First-principles data

When a nickel-on-boron substitution (Ni_{B}) in CuBS2 (I-42d) (1 in 10) is calculated with AM05 (remark: doubtful: the moment doesn't fit the electron count, so bands are partly filled on this k-mesh), the cell spin magnetic moment is 2.554 Bohr magnetons and the largest on-site spin moment is 1.001 Bohr magnetons.
We ran LDA on a neutral iodine vacancy (V_{I}) (site 1 of 3) in ordered MgBr0.5I1.5 (Pm) (24-atom cell) and found that its cell spin magnetic moment is 1 Bohr magnetons and its largest on-site spin moment is 0.283 Bohr magnetons.
We ran AM05 on a neutral Fe-on-Ga antisite in FeGaAl (I4mm) (27-atom cell) (remark: doubtful: the moment doesn't fit the electron count, so bands are partly filled on this k-mesh) and found that its cell spin magnetic moment is 5.225 Bohr magnetons and its largest on-site spin moment is 2.707 Bohr magnetons.
When a neutral magnesium vacancy (V_{Mg}) (next to 3 S and 1 Se) in Mg2Cd5S5Se2 (Cm) (28-atom cell) is calculated with PBEsol (remark: doubtful: it relaxed to a cell whose proportions differ from the given one's by over 8%), the cell spin magnetic moment is 0.661 Bohr magnetons and the largest on-site spin moment is 0.154 Bohr magnetons.
When Bi substituting for Si in sillimanite (Al2SiO5) (Pnma) (1 in 4) is calculated with r2SCAN+rVV10, the cell spin magnetic moment is 1 Bohr magnetons and the largest on-site spin moment is 0.379 Bohr magnetons.
We ran r2SCAN on a chlorine-on-fluorine substitution (Cl_{F}) in elpasolite-type K2LiFeF6 (1 in 24) and found that its cell spin magnetic moment is 20 Bohr magnetons and its largest on-site spin moment is 4.161 Bohr magnetons.
We ran TASK on a phosphorus-on-oxygen substitution (P_{O}) (site 1 of 3) in Mg5ZnO6 (P-4m2) (1 in 12) and found that its cell spin magnetic moment is 0.998 Bohr magnetons and its largest on-site spin moment is 0.365 Bohr magnetons.
When an aluminum-on-silicon substitution (Al_{Si}) in a sheet of silicon phosphide (SiP) (1 in 32) is calculated with r2SCAN+rVV10, the cell spin magnetic moment is 1 Bohr magnetons and the largest on-site spin moment is 0.080 Bohr magnetons.